DFT results

At the B2GP-PLYP-D3(BJ)//ωB97X-D3(BJ) level, the gas-phase ion-pair formation e⁻ + ZrF(OH)2 → ZrF(OH)⁺ + OH⁻ + e⁻ (remark: not checked against measurements) shows a 0 K thermochemical threshold energy of 10.69 eV.
At the B2GP-PLYP-D3(BJ)//ωB97X-D3(BJ) level, the gas-phase dissociative ionization e⁻ + Ir(hfac)(CO) → Ir(hfac) + CO⁺ + 2 e⁻ (hfac: hexafluoroacetylacetonato) (remark: not checked against measurements) shows a 0 K thermochemical threshold energy of 17.12 eV.
According to ωB97M-V//ωB97X-D3(BJ), the gas-phase dissociative ionization e⁻ + WOCl4(NHMe2) → WCl4(NHMe2) + O⁺ + 2 e⁻ (remark: not checked against measurements) has a 0 K thermochemical threshold energy of 19.27 eV.
According to PBE0-D3(BJ)//ωB97X-D3(BJ), the process LaH2(NH2)(g) + e⁻ → LaH(NH2)(g) + H⁺(g) + 2e⁻ (remark: not checked against measurements) has a 0 K thermochemical threshold energy of 16.45 eV.
According to PBE0-D3(BJ)//ωB97X-D3(BJ), the gas-phase dissociative electron attachment e⁻ + Ir(Me-amd)(CO) → Ir(CO)⁻ + Me-amd (Me-amd: N,N'-dimethylacetamidinato) (remark: not checked against measurements) has a 0 K thermochemical threshold energy of 2.32 eV.
At the PBE0-D3(BJ)//ωB97X-D3(BJ) level, the gas-phase dissociative ionization e⁻ + Mg(EtCp)2 → Mg(EtCp) + EtCp⁺ + 2 e⁻ (remark: not checked against measurements; a ground state's spin is unsure) shows a 0 K thermochemical threshold energy of 11.10 eV.
At the CCSD(T)//ωB97X-D3(BJ) level, dissociative electron ionisation of isolated CoCl(NH2) (products: CoCl, NH2⁺, 2 e⁻) (remark: not checked against measurements; spin-contaminated) shows a 0 K thermochemical threshold energy of 14.74 eV.
At the B2GP-PLYP-D3(BJ)//ωB97X-D3(BJ) level, the gas-phase dissociative ionization e⁻ + Nb(NH2)2 → Nb(NH2)⁺ + NH2 + 2 e⁻ (remark: not checked against measurements) shows a 0 K thermochemical threshold energy of 10.58 eV.
According to B2GP-PLYP-D3(BJ)//ωB97X-D3(BJ), the gas-phase dissociative electron attachment e⁻ + 1-C4F8 → CF3CFCFCF2⁻ + F (parent molecule: octafluoro-1-butene) (remark: not checked against measurements) has a 0 K thermochemical threshold energy of 2.37 eV.
At the CCSD(T)//ωB97X-D3(BJ) level, the process RuCl2Br2(g) + e⁻ → RuCl2Br(g) + Br⁺(g) + 2e⁻ (remark: not checked against measurements; some of this molecule's thresholds have a large triples correction) shows a 0 K thermochemical threshold energy of 13.60 eV.
At the B2GP-PLYP-D3(BJ)//ωB97X-D3(BJ) level, C2H3⁻ formation by dissociative electron capture in gaseous SbH2(vinyl) with loss of neutral SbH2 (remark: not checked against measurements) shows a 0 K thermochemical threshold energy of 2.13 eV.
At the ωB97M-V//ωB97X-D3(BJ) level, the gas-phase dissociative ionization e⁻ + Ge(CH2SiMe3)Cl3 → Ge(CH2SiMe3)Cl2⁺ + Cl + 2 e⁻ (remark: not checked against measurements) shows a 0 K thermochemical threshold energy of 11.13 eV.
According to CCSD(T)//ωB97X-D3(BJ), the gas-phase dissociative electron attachment e⁻ + SiH2(NHtBu) → SiH(NHtBu)⁻ + H (remark: not checked against measurements) has a 0 K thermochemical threshold energy of 2.11 eV.
According to B2GP-PLYP-D3(BJ)//ωB97X-D3(BJ), the gas-phase dissociative ionization e⁻ + Ge(vinyl)4 → Ge(vinyl)3⁺ + C2H3 + 2 e⁻ (remark: not checked against measurements) has a 0 K thermochemical threshold energy of 9.72 eV.
According to r2SCAN-D4//ωB97X-D3(BJ), the gas-phase ion-pair dissociation e⁻ + PF2Cl → PF2⁺ + Cl⁻ + e⁻ (remark: not checked against measurements) has a 0 K thermochemical threshold energy of 9.14 eV.
According to r2SCAN-D4//ωB97X-D3(BJ), the gas-phase ion-pair formation e⁻ + SnH(vinyl) → SnH⁺ + C2H3⁻ + e⁻ (remark: not checked against measurements) has a 0 K thermochemical threshold energy of 9.53 eV.
According to CCSD(T)//ωB97X-D3(BJ), the process SiFClI2(g) + e⁻ → SiFI2(g) + Cl⁺(g) + 2e⁻ (remark: not checked against measurements) has a 0 K thermochemical threshold energy of 17.43 eV.
At the CCSD(T)//ωB97X-D3(BJ) level, the gas-phase dissociative ionization e⁻ + AlMeCl2 → AlMeCl + Cl⁺ + 2 e⁻ (remark: not checked against measurements) shows a 0 K thermochemical threshold energy of 18.02 eV.
At the PBE0-D3(BJ)//ωB97X-D3(BJ) level, the gas-phase dissociative ionization e⁻ + Mo(NtBu)Br → MoBr + NtBu⁺ (rearranged) + 2 e⁻ (remark: not checked against measurements) shows a 0 K thermochemical threshold energy of 10.36 eV.
According to CCSD(T)//ωB97X-D3(BJ), the gas-phase dissociative electron attachment e⁻ + PH2(OMe) → PH(OMe) + H⁻ (remark: not checked against measurements) has a 0 K thermochemical threshold energy of 2.58 eV.
At the PBE0-D3(BJ)//ωB97X-D3(BJ) level, the gas-phase dissociative ionization e⁻ + LaCl2(NCO) → LaCl(NCO)⁺ + Cl + 2 e⁻ (remark: not checked against measurements) shows a 0 K thermochemical threshold energy of 11.05 eV.
At the r2SCAN-D4//ωB97X-D3(BJ) level, the gas-phase ion-pair formation e⁻ + GaHFCl → GaHF⁺ + Cl⁻ + e⁻ (remark: not checked against measurements) shows a 0 K thermochemical threshold energy of 8.80 eV.
According to CCSD(T)//ωB97X-D3(BJ), the gas-phase dissociative electron attachment e⁻ + SiHClI2 → SiHI2⁻ + Cl (remark: not checked against measurements) has a 0 K thermochemical threshold energy of 1.64 eV.
According to ωB97M-V//ωB97X-D3(BJ), the gas-phase dissociative electron attachment e⁻ + Ir(MeCp)(chd) → Ir(chd) + MeCp⁻ (chd: 1,3-cyclohexadiene) (remark: not checked against measurements) has a 0 K thermochemical threshold energy of 3.97 eV.